antipolar orthorhombic (Pbca) ZrO2 doped with 6.25 cat.% Ce (film constrained in plane to the (111) net of the polar phase, biaxially strained by +1%, own lowest-energy orientation, alloy modeled by one Zr30Ce2O64 SQS) was studied in r2SCAN+rVV10, where its Bader charge of Ce (average) equals 2.42 e, its Bader charge of Zr (average) equals 2.69 e and its Bader charge of O (average) equals -1.34 e.